Simulation summary

trigonal Cl₆IrMgRb (#149), (112̄0) face, film thickness 12.5 Å
functional: HSEsol+SOC
remark: doubtful: it includes the strain energy of another functional's geometry
γ_surf: 0.40 J/m²

trigonal C₃Ga₂Hf₈N₃ (#164), neutral H in an interstitial position, 48-atom supercell, referenced to the pure elements
functional: SevenNet-l3i5 (machine-learned potential)
formation energy: 0.23 eV

tetragonal ordered Mg₀.₅Hg₀.₅SiAs₂ (#82), Sn-for-As substitution, 1 of 20 replaced
functional: r²SCAN
unit cell dimension a: 5.932 Å
c: 10.93 Å
avg. dopant–NN distance (4 neighbors): 2.662 Å
ΔV/V (per-atom volumes): 1.475 %

orthorhombic Al₃Pd (#62), (100) face, film thickness 10.1 Å
functional: BEEF-vdW
computed energy band gap: 0.00 eV

Rh4Ni (Immm), (001) surface, 6.6 Å film
functional: r2SCAN+SOC
remark: doubtful
E_vac − E_F: 4.79 eV

tetragonal AgAuMn (#107), (100) face, film thickness 5.0 Å
functional: GGA-PBEsol
mean density of states in a window of roughly ±0.2 eV centred on E_F: 0.601 states/eV per atom
spin polarization near the Fermi level: -28.83 %
largest local magnetic moment (spin contribution): 4.185 Bohr magnetons

hexagonal In₃PtSn₂Y₃ (#189), (101̄0) face, film thickness 6.5 Å
functional: r²SCAN
γ_surf: 0.78 J/m²

triclinic Cu₂HgS₂Se₂Sn (#1)
functional: GGA-PBEsol
average volume per atom: 22.5 Å³ per atom

orthorhombic GeMoNi (#62)
functional: PET-OMat-S (machine-learned potential)
G_Hill: 72.95 GPa
polycrystalline Young's modulus (Hill): 195.6 GPa
maximum phonon frequency at Γ (simulation cell): 295.1 cm^-1
Poisson's ratio (Voigt–Reuss–Hill average): 0.341
aggregate compressional wave velocity V_P: 5.717 km s⁻¹
transverse acoustic velocity v_T in polycrystalline form: 2.811 km s⁻¹

orthorhombic Ge₂PdPt₃ (#26), neutral Pt vacancy (site 3 of 3), 24-atom supercell, referenced to the pure elements
functional: r²SCAN
formation energy: 0.39 eV

RuCo4Al5, (101) film, about 11 Å thick ({510} on the underlying cubic axes), with Ge for the outermost Al
functional: GGA-PBEsol
avg. NN distance r_NN: 2.431 Å
height difference Δz between the highest and lowest atoms: 10.70 Å
distance from a substituted site to the nearest host atom in the film: 2.468 Å

trigonal Al₃Ir₂RhZr₃ (#157), neutral Al-on-Ir antisite defect, 27-atom simulation cell
functional: r²SCAN
mean density of states in a window of roughly ±0.4 eV centred on E_F: 0.495 states/eV per atom